DFT results

A (1 -1 0)-oriented surface of triclinic Y3AgO6 in P-1 (O-terminated, with O and O beneath, from the bulk band edges) was studied in HSE06 hybrid DFT, where its IP equals 7.15 eV.

Se_i in rock-salt CaSe was studied in r2SCAN+rVV10 with HSE06 band edges, where its donor level (1+/0) above Ev equals 0.31 eV and its donor level (1+/0) below Ec equals 2.65 eV.

The (110) surface of ThGeO4 in I41/a (ending in 2 O over ThGe, from the bulk band edges) was studied in HSE06 hybrid DFT, where its IP equals 7.98 eV.

A disordered solid solution of SrW0.5Mo0.5O4 in I41/a was studied in r2SCAN meta-GGA, where its heat of formation equals -2.83 eV atom⁻¹.

Within r2SCAN+rVV10 with HSE06 band edges, La_Hg in tetragonal ordered Mg0.5Hg0.5Se in P-4m2 (growth conditions giving the lowest defect formation energy) is found to have an E_f(q = +1, EF = E_VBM) of 0.27 eV and an E_f(q = 0, EF = E_VBM) of 1.77 eV.

Within r2SCAN+rVV10 with HSE06 band edges, N_Te in tetragonal ordered AgGa0.5Al0.5Te2 in I-4 (growth conditions giving the lowest defect formation energy) is found to have a ΔHf (EF = E_VBM + Eg/2) of 3.09 eV.

Within r2SCAN meta-GGA, a (2 0 -1)-oriented surface of monoclinic Zn2O(SO4) in C2/m (terminated by 2 O, with O beneath, from the bulk band edges) is found to have a conduction band minimum below the vacuum level of 3.85 eV.

Within r2SCAN with HSE06 band edges, v_Ba in orthorhombic BaCu2Se2 in Pnma (growth conditions giving the lowest defect formation energy) is found to have a ΔHf (EF = E_VBM + Eg/2) of -0.38 eV.

A (1 0 1)-oriented surface of tetragonal SrCuSF in P4/nmm (S-terminated, with CuF beneath) was studied in r2SCAN meta-GGA, where its offset of occupied surface levels above the VB edge equals 0.17 eV, its energy of the lowest unoccupied surface state below the CBM equals 0.22 eV and its half the trace of the surface stress tensor (tensile positive) equals 0.5 N/m.

Within r2SCAN meta-GGA, the Sc_Ga-v_N associate in wurtzite GaN is found to have an E_bind (isolated defects minus complex) for Sc_Ga[0] + v_N[3+] ⇌ (Sc_Ga-v_N)[3+] of -0.10 eV, an E_bind (isolated defects minus complex) for Sc_Ga[0] + v_N[2+] ⇌ (Sc_Ga-v_N)[2+] of 0.14 eV, an E_bind (isolated defects minus complex) for Sc_Ga[0] + v_N[1+] ⇌ (Sc_Ga-v_N)[1+] of 0.14 eV, an E_bind (isolated defects minus complex) for Sc_Ga[0] + v_N[0] ⇌ (Sc_Ga-v_N)[0] of 0.52 eV and an E_bind (isolated defects minus complex) for Sc_Ga[0] + v_N[1−] ⇌ (Sc_Ga-v_N)[1−] of 0.63 eV.

Within r2SCAN meta-GGA, the (100) surface of BaAg2In5 in Immm (ending in BaAg2In5 over BaAg2In5) is found to have an outward shift δz of outer Ba atoms with respect to mid-slab of -0.03 angstrom and an outward shift δz of outer Ag atoms with respect to mid-slab of -0.09 angstrom.

Within r2SCAN meta-GGA, the (110) surface of Mg2ZnN2 in I4/mmm (ending in Mg2ZnN2 over Mg2ZnN2) is found to have a half the trace of the surface stress tensor (tensile positive) of 2.6 N/m.